Calculated properties

Task: estimate the LAK on r2SCAN geometries result for a Ga atom (bonded to 5 O; 3.49 Å from the defect) at an O vacancy holding two H (charge 0; as two H on metals; the missing O was bonded to 3 Ga and 1 Zn; nearest metals Ga at 1.7 Å, Ga at 2.0 Å, Ga at 2.4 Å, Zn at 2.7 Å and Ga at 3.5 Å) in a-In–Ga–Zn–O with cation ratio In:Ga:Zn = 1:4:1 (remark: such values missed their lab check; a learned potential made the glass).
Answer: quadrupole interaction constant C_Q of the ⁷¹Ga nucleus 16.0 MHz

Q: What does r²SCAN give for a Ga atom (bonded to 4 O; 3.90 Å from the defect) at an O vacancy holding two H (charge 0; as two H on metals; the missing O was bonded to 2 In and 2 Ga; nearest metals Ga at 2.2 Å, In at 2.3 Å, In at 2.4 Å, Ga at 2.5 Å and In at 3.4 Å) in a-In–Ga–Zn–O with cation ratio In:Ga:Zn = 2:3:1 (remark: such values missed their lab check; a learned potential made the glass; the sign means little, as η is near 1)?
A: The quadrupole interaction constant C_Q of the ⁷¹Ga nucleus is 15.4 MHz and the quadrupolar asymmetry parameter ηQ is 0.97.

Task: estimate the LAK on r2SCAN geometries result for a Ga atom (bonded to 5 O; 3.44 Å from the defect) at an O vacancy (charge 0; the missing O was bonded to 3 Ga; nearest metals Ga at 1.5 Å, Ga at 1.5 Å, Ga at 2.0 Å, Ga at 3.2 Å and Zn at 3.3 Å) in amorphous ternary oxide containing gallium and zinc in a mole ratio of 5 to 1 (remark: such values missed their lab check; a learned potential made the glass).
Answer: quadrupole interaction constant C_Q of the ⁷¹Ga nucleus 26.1 MHz

Q: What does HSE06 on r2SCAN geometries give for a Ga atom (bonded to 4 O; 3.07 Å from the defect) at interstitial H (charge -1; as H on metal; nearest metals Ga at 1.5 Å, In at 2.0 Å, In at 2.8 Å, Ga at 3.1 Å and In at 3.5 Å) in amorphous In-Ga oxide (In:Ga = 1:1) (remark: such values missed their lab check; a learned potential made the glass; usually not the lowest form at this charge)?
A: The quadrupole interaction constant C_Q of the ⁷¹Ga nucleus is 15.2 MHz.